With transition-state theory on r2SCAN+rVV10 (no better than guessing on published processes), we obtain for the initial uptake of HfCl4 with no inhibitor on bare Cu(111) versus amorphous Ta2O5 with 4.7 OH per nm² (precursor at 10 Pa) (remark: this method missed its lab check on sticking probabilities; first steps on ideal surfaces, not a film's selectivity; one patch of a glass that a learned potential made; the limits are for a further step that takes 1 s or no time; the slab has a lower form; this approach missed its lab check on selectivity; uptake on Ta2O5 may be too high) a lower limit of log10 r_uptake(Cu(111)) − log10 r_uptake(Ta2O5) at 150 °C of -3.0, a lower limit of log10 r_uptake(Cu(111)) − log10 r_uptake(Ta2O5) at 250 °C of -5.5, a lower limit of log10 r_uptake(Cu(111)) − log10 r_uptake(Ta2O5) at 350 °C of -7.2, an upper end of the range of log10(rate on Cu(111) / rate on Ta2O5) for uptake at 150 °C of 0.0, an upper end of the range of log10(rate on Cu(111) / rate on Ta2O5) for uptake at 250 °C of 0.0 and an upper end of the range of log10(rate on Cu(111) / rate on Ta2O5) for uptake at 350 °C of 0.0.